{"compound": "TaMoB2", "space_group": "Amm2, #38", "method": "r2SCAN", "mean Bader charge (Ta) [e]": 1.33, "mean Bader charge (Mo) [e]": 0.56, "mean Bader charge (B) [e]": -0.95}
{"compound": "Ca3Zn3Ga", "space_group": "C2/m, #12", "method": "r2SCAN", "mean Bader charge (Ca) [e]": 1.32, "mean Bader charge (Zn) [e]": -1.03, "mean Bader charge (Ga) [e]": -0.87}